Simulation summary

Zn$_2$Pd$_2$Ca (I4/mmm), (1 0 0) face, 4.1 Å film
functional: DFT (r2SCAN)
surface energy: 1.1 J/m2

NbSn2 (I4/mmm), (100) surface, 5.4 Å film
functional: HSEsol
remark: doubtful: it includes the strain energy of another functional's geometry
surface energy: 1.5 J/m2

Nb$_2$Ta$_9$ (C2/m), (1 0 0) face, 7.7 Å film
functional: hybrid DFT (HSE06)
remark: doubtful: it includes the strain energy of another functional's geometry
surface energy: 2.9 J/m2

Na3ScBr6 (P-31c, No. 163), (0001) slab, t_film = 19.4 Å
functional: DFT-PBEsol
surface energy: 0.1 J/m2